Computed values

WTeO3Se3 in Cmm2
functional: r²SCAN+rVV10
remark: doubtful: it includes the strain energy of another functional's geometry
formation energy: -0.5 eV/atom

Au4GaPb in R3
functional: WC
remark: doubtful: it includes the strain energy of another functional's geometry
formation energy: 0.0 eV/atom

Pb6SSe4Te in P-6m2
functional: MACE-MPA-0 (machine-learned potential)
formation energy: -0.4 eV/atom

Sn3MgO4 in R3m
functional: rev-vdW-DF2
formation energy: -1.6 eV/atom

Pd6Ge2Si in P-6
functional: PBEsol
formation energy: -0.6 eV/atom

NaZrS2 in R3m
functional: PBE
formation energy: -1.5 eV/atom

Cs4ClBr3 in Cmmm
functional: RPBE
remark: doubtful: it includes the strain energy of another functional's geometry
formation energy: -1.8 eV/atom

AlIn in P4/mmm
functional: PBE
formation energy: 0.2 eV/atom